DFT results

The neutral point defect F_i in orthorhombic perovskite ScVO3 (40-atom cell, from the pure elements) was studied in GAM (remark: doubtful: it includes the strain energy of another functional's geometry), where its defect formation energy equals -0.94 eV.
The neutral point defect V_Pt (site 3 of 4) in ScPt9Sn2 in P4/mmm, no. 123 (24-atom cell, from the pure elements) was studied in DFT-r2SCAN, where its defect formation energy equals 1.02 eV.
Within r2SCAN+rVV10, a neutral Cl vacancy (site 3 of 4) in Li3CuCl4 in R3m (32-atom cell, from the pure elements) is found to have a defect formation energy of 5.13 eV.
The neutral point defect V_F in IrAlF6 in R-3, no. 148 (32-atom cell, from the pure elements) was studied in DFT (LDA) (remark: doubtful: it includes the strain energy of another functional's geometry), where its defect formation energy equals 5.59 eV.
Within r2SCAN+rVV10, the neutral point defect V_K in KZnSb in P-6m2, no. 187 (24-atom cell, from the pure elements) (remark: doubtful) is found to have a defect formation energy of 2.33 eV.
The neutral point defect V_I (next to 3 In, 1 Rb and 2 Tl) in RbTlIn2I4 in P2/m, no. 10 (32-atom cell, from the pure elements) was studied in DFT-HSE06, where its defect formation energy equals 2.85 eV.
Within DFT (LDA), the neutral point defect O_i in WIr3 in Pm-3m, no. 221 (32-atom cell, W-rich) (remark: doubtful: it includes the strain energy of another functional's geometry) is found to have a defect formation energy of 0.81 eV.
Within DFT-r2SCAN, the neutral point defect V_K in K2FeGeTe4 in I-42m, no. 121 (32-atom cell, from the pure elements) is found to have a defect formation energy of 2.12 eV.